r²SCAN+rVV10 predicts that H2S adsorbed on hydroxylated MgO(111), with 13.1 bridging OH per nm² (molecular adsorbate, areal density 1.09 nm⁻²) has a shortest hydrogen bond (S-H···O, from the adsorbate's H to the acceptor) of 1.75 Å and a largest change in S-H bond length on adsorption of 0.054 Å.

r²SCAN ΔSCF on r²SCAN+rVV10 geometries gives a C atom (in C6H19GaHfN3O2; bonded to 3 H and N; one of 6 alike) of the adsorbed product of the step Ga-O-H* + Hf(NMe2)4 → Ga-O-Hf(NMe2)3* + HNMe2 (earlier: GaMe3 binds at O-H and loses Me as CH4, then H2O replaces the grafted group's Me with OH, releasing CH4 (twice)) on α-cristobalite SiO2(101) with 4.9 single silanols per nm² (coverage 0.61 per nm²) (remark: its lab check passed, but had no case like this; the product may have lower forms) a core-level C 1s binding energy (from the vacuum level of the adsorbate-free surface, calibrated to one measured line) of 291.19 eV.

DD-RSH-CAM predicts that a gadolinium dopant on a titanium site in anatase TiO₂ (remark: this charge state isn't settled) has a distance from the Gd atom to its nearest neighbour, O (charge +3) of 2.07 Å, a displacement of the Gd atom from the lattice site (charge +3) of 0.62 Å, a distance from the Gd atom to its nearest neighbour, O (charge +2) of 2.12 Å, a displacement of the Gd atom from the lattice site (charge +2) of 0.13 Å, a distance from the Gd atom to its nearest neighbour, O (charge +1) of 2.14 Å and a displacement of the Gd atom from the lattice site (charge +1) of 0.13 Å.

r²SCAN gives self-trapped holes (peroxide, charge state +2) in amorphous Ga-Zn-O (Ga:Zn = 2:1) (located within a few Å of an O atom contributing to the VBM, whose bonds were originally 1.86 Å to Ga and 1.88 and 2.00 Å to Zn, εF at the CBM, relative to the defect-free host) (remark: a learned potential made the glass; not checked against measurements, and a related check on crystals missed; one site in one model; includes a lasting rearrangement of the glass; the holes would rather be in the valence band) a formation energy (charge +2) of 4.14 eV.

RPBE gives P at the Σ3 (111)[1-10] symmetric tilt grain boundary (coherent twin) in fcc Ir (1.3 solute atoms per nm²) (remark: the same calculation in r2SCAN missed its lab check) a segregation energy from its most stable site in bulk Ir (negative if bound) (most stable site) of -0.18 eV.

harmonic transition-state theory on RPBE//rev-vdW-DF2 predicts that the reaction iPr-amd* → CH3CH(CH2)NC(CH3)NCH(CH3)CH3* + H* on Al/Co-terminated CoAl(110) (iPr-amd: N,N'-diisopropylacetamidinate) (remark: the program warned about an electronic state) has a log10 of the forward rate constant in s⁻¹ (200 °C) of 9.7, a log10 of the forward rate constant in s⁻¹ (300 °C) of 10.3, a log10 of the forward rate constant in s⁻¹ (400 °C) of 10.7 and a log10 of the backward rate constant in s⁻¹ (300 °C, per site at unit coverages) of 4.2.

LAK + Landauer transport predicts that the Al-terminated θ-CuAl₂(110)/N/Al₂-terminated θ-CuAl₂(110) junction with 11.5 N atoms/nm² (stack order bottom → top, close-packed rows ∥) (remark: the same calculation in r2SCAN missed its lab check on sharp joins of pure metals; an idealized interface; may not be converged) has a specific resistance of 6.81 fΩ m², a mean electron reflection probability of 85.7 % and a Landauer conductance per area of 0.1258 ×10¹⁵ S/m².

LAK on r²SCAN geometries predicts that an In atom (bonded to 6 O; 2.90 Å from the defect) at interstitial H (charge -1; as H on metal; nearest metals Ga at 1.7 Å, Zn at 1.8 Å, Ga at 2.5 Å, In at 2.9 Å and In at 3.2 Å) in melt-quenched amorphous InGaZnO₄ (quench rate 3 K/ps) (remark: such values missed their lab check, which had only other elements; a learned potential made the glass; usually not the lowest form at this charge) has a quadrupole coupling C_Q of ¹¹⁵In of -312 MHz.